Compound  Case  Method  Remark  Removal energy at the easiest site found, with any ligands taken from the surface [eV]
initially bare 4H-SiC(11-20), after adsorbing 18.6 F per nm²  removal of one surface atom as CF4(g), 1.07 nm² cell  r²SCAN+rVV10  not checked against measurements; a rebuilt layer, which a real surface needn't reach; an upper bound  6.84
iridium (100) surface, bare before adsorption, with 0.9 × 10¹⁴ F atoms/cm² adsorbed  removal of one surface atom as Ir(g), periodic surface cell, 1.18 nm² in area  RPBE//r²SCAN+rVV10  not checked against measurements; an upper bound  6.82